{"compound": "K3OI", "space_group": "Pm-3m", "system": "I vacancy", "method": "r2SCAN+rVV10 with HSE06 band edges", "zero phonon line (electron capture at charge +1) [eV]": 1.32, "relaxation energy (electron capture at charge +1) [eV]": 0.66, "mean phonon energy (electron capture at charge +1) [meV]": 25, "lower bound on the Huang Rhys factor (electron capture at charge +1)": 26.2, "classical barrier to nonradiative capture (electron capture at charge +1) [eV]": 0.17, "emission peak if radiative (electron capture at charge +1) [eV]": 0.66}
{"compound": "wolframite-type indium orthovanadate", "space_group": "P2/c, monoclinic", "system": "chlorine-on-oxygen substitution, at (x, y, z) = (0.25, 0.12, 0.61), Wyckoff 4g", "method": "r2SCAN with HSE06 band edges", "remark": "further charges may be stable", "zero phonon line (hole capture at charge 0) [eV]": 2.54, "relaxation energy (hole capture at charge 0) [eV]": 0.61, "mean phonon energy (hole capture at charge 0) [meV]": 68, "lower bound on the Huang Rhys factor (hole capture at charge 0)": 8.9, "classical barrier to nonradiative capture (hole capture at charge 0) [eV]": 1.54, "emission peak if radiative (hole capture at charge 0) [eV]": 1.94}
{"compound": "K2UO4 (potassium monouranate)", "space_group": "I4/mmm, tetragonal", "system": "niobium-on-uranium substitution", "method": "r2SCAN with HSE06 band edges", "zero phonon line (electron capture at charge 0) [eV]": 2.53, "relaxation energy (electron capture at charge 0) [eV]": 1.27, "mean phonon energy (electron capture at charge 0) [meV]": 47, "lower bound on the Huang Rhys factor (electron capture at charge 0)": 27.0, "classical barrier to nonradiative capture (electron capture at charge 0) [eV]": 0.31, "emission peak if radiative (electron capture at charge 0) [eV]": 1.26}
{"compound": "CrO3 (chromic anhydride)", "space_group": "Ama2, orthorhombic", "system": "chlorine-on-oxygen substitution, 4b site (0.25, 0.28, 0.13)", "method": "r2SCAN+rVV10 with HSE06 band edges", "zero phonon line (hole capture at charge 0) [eV]": 1.72, "relaxation energy (hole capture at charge 0) [eV]": 0.81, "mean phonon energy (hole capture at charge 0) [meV]": 55, "classical barrier to nonradiative capture (hole capture at charge 0) [eV]": 0.25, "emission peak if radiative (hole capture at charge 0) [eV]": 0.91, "emission width at 300 K (hole capture at charge 0) [eV]": 0.56}